crystal  symmetry  theory  crystallographic density Dx [g/cm^3]  E_compound − E_competing phases [meV per atom]  experiment
CuB2O4  I-42d, no. 122  r²SCAN+U  4.00  -53  density 3.859 g/cm³ (tetragonal)